First-principles data

When GaN(0001)A [P6<sub>3</sub>mc] on MoSe<sub>2</sub>(0001) [P6<sub>3</sub>/mmc] is calculated with r2SCAN+rVV10, the work of separation is 0.629 J/m2, the shortest film–substrate distance is 2.77 angstrom and the interface dipole Δ is 0.228 eV. When P63/mmc PdTe(10-10) on Ibam Ba2ZnSb2(010) is calculated with r2SCAN+rVV10 with HSE06 band edges (remark: this method failed a lab check: a barrier's change between two metals on one substrate), the Schottky barrier Φ<sub>n</sub> is 0.390 eV and the Schottky barrier Φ<sub>p</sub> is 0.225 eV. We ran r2SCAN+rVV10 on RuO<sub>2</sub>(110) [P4<sub>2</sub>/mnm] on ZrN(100) [Fm-3m] and found that its work of separation is 3.91 J/m2, its shortest film–substrate distance is 2.11 angstrom and its junction contact potential is 3.42 eV. When MAB phase Mn<sub>2</sub>AlB<sub>2</sub> is calculated with r2SCAN+rVV10, the exothermicity of the reaction with Mg(s) is 0.00 eV per Mg atom and the first-step mass gain due to Mg uptake is 0.0 %. When Nd<sub>2</sub>O<sub>3</sub>(01-11) [P-3m1] on BeSe(100) [F-43m] is calculated with r2SCAN+rVV10, the work of separation is 1.67 J/m2, the shortest film–substrate distance is 1.51 angstrom and the interface dipole Δ is -2.04 eV. We ran r2SCAN meta-GGA on a Ti<sub>3</sub>Hf electrode on Al<sub>2</sub>O<sub>3</sub> (remark: a learned potential made the glass) and found that its vacuum work function of the electrode cleaved from the insulator is 3.56 eV and its unrelaxed work of separation is 3.96 J/m2. We ran r2SCAN meta-GGA on EuRuSi<sub>2</sub> in P2<sub>1</sub>/m and found that its net magnetization is 0.00 Bohr magnetons per atom. We ran r2SCAN+rVV10 on Cu<sub>2</sub>O(111) [Pn-3m] on 4H SiC(0001)A and found that its work of separation is 3.51 J/m2, its shortest film–substrate distance is 1.66 angstrom and its interface dipole Δ is -1.47 eV.